Formula	Space group	Case	Theory	Remark	Result
clean (0001) surface of β-Si3N4	-	surface Si atom (bonded to 3 N, and to O of the adsorbate; 0.1 Å below the adsorbate-free surface's top heavy atom) beside reacted MeOH (split into CH3O (on Si) and H (on N)), coverage 0.67 × 10¹⁴ cm⁻²	r2SCAN on r2SCAN+rVV10 geometries	the surface is metastable, as it has a lower form; other products may be lower	Q_Bader of Si (ground state) 3.12 e; Bader charge of Si with the core hole (hole charge included) 3.14 e
amorphous In-Ga-Zn oxide (In:Ga:Zn = 10:1:1)	-	In atom (bonded to 6 O at 2.11 to 2.28 Å), defect-free, quenched sample 3	DFT-r2SCAN	such values missed their lab check, which had only other elements; a learned potential made the glass	QCC C_Q for In-115 70 MHz; quadrupolar asymmetry parameter ηQ 0.84
homogeneous gas reaction in which SiCl4 and AlH(CH3)2 swap ligands to yield SiHCl3 and Al(CH3)2Cl	-	-	CCSD(T)//ωB97X-D3(BJ)	not checked against measurements	enthalpy change of the reaction at 298 K -88.0 kJ mol⁻¹
gas-phase ion-pair formation e⁻ + Al(iPr)Cl → Al(iPr)⁺ + Cl⁻ + e⁻	-	-	PBE0-D3(BJ)//ωB97X-D3(BJ)	not checked against measurements	0 K thermochemical threshold energy 7.35 eV
the reaction CH3* → CH2* + H* on Co/Si-terminated CoSi(100)	-	-	rev-vdW-DF2	not checked against measurements	surface reaction energy ΔE, each adsorbate in its own cell 0.46 eV
amorphous Ga-Zn-O with Ga:Zn = 1:2	-	O atom (bonded to 1 Ga and 2 Zn; 2.85 Å from the defect) at an O vacancy (charge +2; the missing O was bonded to 4 Zn; nearest metals Zn at 2.2 Å, Zn at 2.6 Å, Zn at 3.0 Å, Ga at 3.1 Å and Zn at 3.2 Å)	DFT-r2SCAN	such values missed their lab check; a learned potential made the glass	¹⁷O QCC (C_Q) 5.13 MHz; quadrupolar asymmetry parameter ηQ 0.52
gaseous TeO2	-	name: tellurium dioxide	B2GP-PLYP-D3(BJ)//ωB97X-D3(BJ)	not checked against measurements	IP_vert 11.21 eV; adiabatic ionization potential 10.89 eV; vertical EA 1.85 eV; negative-ion vertical detachment energy 2.06 eV
splitting of surface-bound CH3CH2OH into surface-bound CH2CH2OH and H on the ruthenium (0001) surface already carrying 1.9 ethylcyclopentadienyl ligands per square nanometer	-	surface cell area 1.59 nm²	r2SCAN+rVV10//rev-vdW-DF2	the same calculation in rev-vdW-DF2 missed its lab check on clean surfaces' barriers; any barrier to entering the layer is left out	ETS − E(gas-phase reactant) 0.00 eV
monoclinic Al8Mo3	C2/m, #12	0.2 at.% excess Al, monoclinic angle β = 101°	PBEsol + transition-state theory with r2SCAN vibrations	the same calculation in r2SCAN missed its lab check on diffusion in compounds; a lower path may exist	activation energy for net-transport (non-tracer) diffusion of Mo along the c axis at 300 °C 4.53 eV; log₁₀(Dc / cm² s⁻¹) for net Mo transport at 100 °C (non-tracer) -61.9; log₁₀(Dc / cm² s⁻¹) for net Mo transport at 300 °C (non-tracer) -40.5; log₁₀(Dc / cm² s⁻¹) for net Mo transport at 400 °C (non-tracer) -34.6
monoclinic HfO2	-	point defect B_Hf, ground-state structure at each charge state q	DD-r2SCAN	not checked against measurements	minimum eigenvalue of the elastic dipole tensor P(q = -1), electron chemical potential at the VBM (positive for a defect that expands the host) -5.3 eV; median eigenvalue of Pij for q = -1 and EF = Ev (positive = lattice expansion) 3.0 eV; largest principal value of the elastic dipole tensor in charge state -1 with the Fermi level at the VBM (positive for lattice expansion) 8.5 eV
SiH2Br2 adsorbed on Mo(321)	-	-	RPBE//rev-vdW-DF2	the same calculation in rev-vdW-DF2 missed its lab check; some starts fell apart, so it may be short-lived	E_ads (negative if bound) -0.03 eV; energy of formation from HBr(g), SiH4(g) and H2(g) -1.42 eV
vitreous InGaZnO4	-	reaction In-O + H2O → In-OH + H-O of one molecule with one In-O bond, at one 2.09 Å bond picked as typical, with the attacked In bonded to 5 O, and the leaving O to 1 Ga, 1 Zn and 1 In at angles of 102° and 137° to the bond	transition-state theory on r2SCAN+rVV10	not checked against measurements; a learned potential made the glass; other bonds change too; may be several orders of magnitude too high; the search is unsure in glasses with a metal; includes the molecule's move from another atom, where it may react more easily; rough, as the saddle's unstable mode wasn't resolved; the attacked bond doesn't fully break; no tunnelling or back reaction	log₁₀ of the elementary-step rate constant in s⁻¹ once the molecule has reached the bond, at 25 °C -12.2
gas-phase dissociation MoCl3(PMe3)2⁻ → MoCl3(PMe3)⁻ + PMe3	-	-	ωB97M-V//ωB97X-D3(BJ)	not checked against measurements	D(0 K) 1.00 eV
Cr + Br system (two neutral atoms in free space)	-	lowest state identified, spin-unrestricted SCF	scalar-relativistic LDA	unlike r2SCAN's	twice the total spin projection (2S_z) at 1 Å 1; twice the total spin projection (2S_z) at 1.2 Å 3; twice the total spin projection (2S_z) at 1.3 Å 3; twice the total spin projection (2S_z) at 1.4 Å 3
cubic Cu	Fm-3m, #225	substitutional Mg-Cl pair (both on Cu sites), 108-site supercell, pair separation 4.42 Å, lattice-site separation 4.37 Å, 2 common host neighbors	PBEsol on rescaled r2SCAN geometries	the same calculation in r2SCAN missed its lab check on indium's pairs in Cu and Ag	binding energy Eb (positive values indicate an attractive interaction) 0.006 eV
model SiOCH: methylated a-SiO2, 2.8 Si-CH3 nm⁻², 1.4 OH nm⁻²	-	reaction [C4H10O3Si]H* + RuO4 → [C4H10O3Si]RuO3(OH)* at a full inhibitor layer of butyltrihydroxysilane (bound by Si(nBu)(OH)3 → SiC4H11O3* + H*; 2.8 per nm²), less one molecule per cell,, 1.45 nm² supercell	rev-vdW-DF2//r2SCAN+rVV10	not checked against measurements; one patch of a glass that a learned potential made; the slab may have a lower form	reaction energy to the adsorbed products, relative to the separated reactants 0.39 eV
bare RuAl(110) surface	-	S atom (bonded to 2 Ru and Al of the surface) of adsorbed atomic S, coverage 1.00 × 10¹⁴ cm⁻²	RPBE ΔSCF on r2SCAN+rVV10 geometries	not checked against measurements	sulfur 2p3/2 core-electron binding energy shift (ΔCEBE) from S bonded to 2 H in gaseous H2S, after addition of the work function of the surface without adsorbate -4.23 eV
gaseous NbCl2	-	name: niobium dichloride	ωB97M-V//ωB97X-D3(BJ)	-	ground state multiplicity M 4
the aqueous cleavage of the Si-O bond of Si(CH3)3-OSiH3 (a cluster model of a low-k organosilicate) by water (helped by F⁻)	-	3 further explicit waters, etchant at 1 mol/L, direct path with no adduct	LC-ωPBE-D3(BJ)/SMD//B3LYP-D4	this method missed its lab check; the change with temperature is unreliable	base-10 logarithm of the per-bond Eyring rate in s⁻¹ at 80 °C and an etchant concentration of 1 mol L⁻¹ -6.4
atomic Cl adsorbed on bare tetragonal W2N(001), of the β-Mo2N type	-	coverage of 0.68 × 10¹⁴ cm⁻²	r2SCAN+rVV10	the surface is metastable, as it has a lower form	net atoms-in-molecules (Bader) charge on the adsorbate -0.65 e; change in work function on adsorption (ΔΦ) 0.15 eV; modulus of the adsorbate's Hirshfeld-projected spin magnetic moment 0.00 μ_B
dissociation of W(N(CH3)2)2* into W(N(CH3)2)* and N(CH3)2* on W(110)	-	-	rev-vdW-DF2	-	breaking W-N bond distance at the TS 2.97 Å; magnitude of the TS imaginary frequency with the slab atoms held fixed 199 cm⁻¹; total net Bader charge of the adsorbed species in the TS geometry -0.81 e; ZPE difference between transition state and initial state -0.06 eV
polar o-phase (Pca21) Hf0.5Zr0.5O2 (011) film with 8 layers of metal ions and vacuum on both sides	-	polar along c, Hf and Zr ordered in alternate layers, after adsorption of 5 H2O on each face of the 37 Å² cell	LDA on r2SCAN+rVV10 geometries	not checked against measurements; includes the effect of the field from its faces' net charge	surface excess energy per unit area relative to the parent crystal and gaseous H2O at 0 K, averaged over both sides -1.326 J/m²; energy with respect to the bulk monoclinic (P21/c) phase and isolated H2O at 0 K -344.3 meV per cation
one Ni atom on a substrate-free 1H-WS2 single layer with an isolated S vacancy in the upper atomic plane of S	-	-	HSE06+rVV10 on r2SCAN+rVV10 geometries	the same calculation in r2SCAN+rVV10 missed its lab check	binding energy at the global-minimum site with respect to the free atom, positive if bound 3.53 eV; saddle-point energy for permeation relative to the free atom 1.52 eV; energy at the global minimum site vs. adatom on the pristine sheet -1.44 eV; ΔETS for passing through the sheet (ref. adatom on pristine sheet) 3.60 eV
atomistic model 2 of SiO2 on the (001) surface of silicon	-	O atom (bonded to 2 Si at 1.62 to 1.64 Å with an angle of 144°; 3.5 Å from the defect's centre; 2.8 Å into the Si from the interface) at a regular Si-Si bond with added H (charge 0; spin moment 1 μB; 1.8 Å into the Si from the interface) in a stack	PBEsol ΔSCF on HSE06 geometries	atoms' shifts narrowly missed their lab check; one small model of the interface; the mean of any spin-split line; atoms move off their sites; the passivant doesn't stay bonded at the defect; the named bond stays whole, and another breaks; includes this model's interface dipole	core-level shift (CLS) of O 1s from its mean binding energy inside the pristine (defect-free) amorphous SiO2 -1.58 eV
the aqueous cleavage of the Ge-H bond of GeH2(GeH3)-H (a cluster model of germanium) by HF	-	3 further explicit waters, etchant at 1 mol/L, direct path with no adduct	DLPNO-CCSD(T)/CBS//B3LYP-D4 plus ωB97M-V/SMD solvation	this method missed its lab check; the change with temperature is unreliable; ωB97M-V's barriers for Ge and SiGe are far above those from measured etch rates	base-10 logarithm of the per-bond Eyring rate in s⁻¹ at 80 °C and an etchant concentration of 1 mol L⁻¹ -13.3
amorphous Ga-Zn-O with Ga:Zn = 2:1	-	Zn atom (neighbours O at 1.88, 1.90, 2.03 and 2.07 Å; nearest metal Zn at 2.86 Å; 2.54 Å from the defect) at an O vacancy (charge +1; the missing O was bonded to 2 Ga and 2 Zn; nearest metals Ga at 1.8 Å, Zn at 2.1 Å, Ga at 2.4 Å, Zn at 2.5 Å and Ga at 3.4 Å)	DFT-r2SCAN	not checked against measurements; a learned potential made the glass; the isotropic part lacks core polarization; this form is never the stable one in HSE06	⁶⁷Zn Fermi contact coupling constant -9.4 MHz; ⁶⁷Zn hyperfine principal value (smallest in magnitude) -8.6 MHz; principal value of A(⁶⁷Zn) with the second-largest magnitude -9.0 MHz; principal ⁶⁷Zn HFCC (largest in magnitude) -10.7 MHz
O-site N in amorphous In-Ga mixed oxide ([In]:[Ga] = 2:1)	-	on a threefold-coordinated O site with Ga (1.85, 1.87 Å) and In (2.30 Å) neighbors in the pristine host	HSE06 (relaxed in HSE06)	a learned potential made the glass; not checked against measurements, and a related check on crystals missed; the RPA puts such levels lower in energy; one site in one model; may include the glass's own relaxation; the glass itself moved as HSE06 relaxed it	charge-state transition level (1+/1-) under the CBM 0.49 eV
gas-phase dissociation AuMe(PF3) → AuMe + PF3	-	-	r2SCAN-D4//ωB97X-D3(BJ)	not checked against measurements	bond dissociation energy at 0 K 1.61 eV
clean Si(100)-p(2×2) with buckled dimers	-	N atom (in C2H6N; bonded to 2 C, and to Si of the surface) of reacted SiH3(NMe2) (split into SiH3 (on Si) and C2H6N (on Si)), coverage 0.85 × 10¹⁴ cm⁻²	PBEsol ΔSCF on r2SCAN+rVV10 geometries	not checked against measurements; other products may be lower	core-level N 1s binding-energy shift (relative to N bonded to 2 C and Si in gaseous SiH3(NMe2)) -1.18 eV
wurtzite GaN with Ca on 16.7% of the cation sites and Ti on 16.7% of the cation sites	-	stress-free, one quasi-random Ga32Ca8Ti8N48 cell, lowest unconstrained path found for polarization reversal in 48 formula units	DFT-r2SCAN	not checked against measurements	polarization reversal barrier 68.8 meV per formula unit
amorphous In-Ga-Zn oxide (In:Ga:Zn = 1:3:6)	-	Zn atom (neighbours O at 1.87, 1.96 and 1.98 Å; nearest metal Zn at 2.86 Å; 1.7 Å from the defect) with the most spin in its sphere at an O vacancy (charge +1; the missing O was bonded to 1 Ga and 3 Zn; nearest metals Zn at 1.7 Å, Zn at 1.9 Å, Zn at 2.2 Å, Zn at 2.9 Å and Ga at 2.9 Å)	HSE06 on r2SCAN geometries	a learned potential made the glass; this form is never the stable one in HSE06	s contribution to the local spin moment in the PAW sphere 0.040 electrons; l = 1 projected spin population in the atom's PAW augmentation sphere 0.044 electrons; d-projected spin population within the atomic PAW sphere 0.007 electrons
Si-terminated (100) face of cubic fluorite-type CoSi2 with an isolated O adatom in each surface cell	-	surface unit cell of area 113 Å²	PBEsol + Boltzmann transport	the same calculation in r2SCAN missed its lab check on pure metals; the bare face reconstructs in this cell	fraction of drift momentum lost in surface scattering, 1 - p (0 if specular) 0.643; (ρ − ρ_bulk)·d per surface of a thick film 10.63 μΩ cm nm; diffuse scattering cross section per defect 0.8 Å²; defect contribution to resistivity times film thickness, relative to the clean surface and normalized to 1 defect/nm² 0.14 μΩ cm nm